Simulation summary

| Compound | Space group | Method | Volume [Å³/atom] |
|---|---|---|---|
| Ni5TlP | P4/mmm | PBEsol | 12.3 |